Simulation summary

formula, symmetry, case, functional, remark, result
orthorhombic Cu₂GeSSe₂, Cmc2₁, "(100) facet, 5.8 Å thick", r2SCAN+rVV10, -, surface energy 0.4 J m⁻²
KIrS2, R-3m, "(11-20) surface, 9.3 Å film", optB86b-vdW, -, ionization potential (IP) 3.6 eV
orthorhombic GeSi₈C₃, Pmm2, -, DFT-PBEsol, -, density of electronic states g(E) within roughly 0.4 eV on either side of the Fermi level 0.153 states/eV per atom
rhombohedral Ca₂PdAl₃, R3̄m, "In substitutional on Al (In_Al), on 1 of 12 sublattice sites", DFT (r2SCAN), -, density of electronic states g(E) within roughly 0.4 eV on either side of the Fermi level 0.443 states/eV per atom
hexagonal YCuPb, P6₃mc, "(101̄0) facet, 15.8 Å thick", HSE03, -, work function 4.4 eV
tetragonal LaPdGeP, P4/nmm, "neutral La monovacancy (V_La), periodic cell with 32 atoms", DFT (r2SCAN), -, density of electronic states g(E) within roughly 0.4 eV on either side of the Fermi level 0.483 states/eV per atom
orthorhombic MgCd₂Hg₂S₅, Imm2, -, HSEsol, -, calculated band gap E_g 1.4 eV
orthorhombic ordered InP₀.₁₂₅As₀.₈₇₅, Pmm2, "Se substitutional on As (Se_As) (site 5 of 5), on 1 of 14 sublattice sites", MS-B86bl, doubtful: it includes the strain energy of another functional's geometry, substitution energy 0.1 eV
NiPtO3, R-3, "(11-20) surface, 5.1 Å film", AM05, not the ground state; doubtful, work function 6.5 eV
monoclinic ScGaAlInN₄, Pm, "Mg substitutional on Sc (Mg_Sc), on 1 of 4 sublattice sites", DFT (r2SCAN), -, calculated maximum bandgap in the neighbourhood of the Fermi energy 2.038 eV; calculated highest occupied to lowest unoccupied eigenvalue gap 0.000 eV
rhombohedral BaNi₂Si, R3̄m, "(112̄0) facet, 12.0 Å thick", HISS, -, work function 2.6 eV
rhombohedral Sr₄SnO₆, R3̄c, -, hybrid DFT (HSE06), -, median energy of optical transitions 10.37 eV
Rh3Sn4, -, "(100) film, about 12 Å thick", DFT-PBEsol, doubtful, density of electronic states g(E) within roughly 0.2 eV on either side of the Fermi level 0.482 states/eV per atom
orthorhombic Y₆In₅Ga, Cmmm, -, vdW-DF3-opt2, doubtful: it includes the strain energy of another functional's geometry, formation enthalpy -0.6 eV atom⁻¹
VW2Si6, C222, "(001) surface, 6.4 Å film", optB88-vdW, -, work function 4.6 eV
BaSr4SnS6, C2/m, -, DFT-PBEsol, -, formation enthalpy -1.9 eV atom⁻¹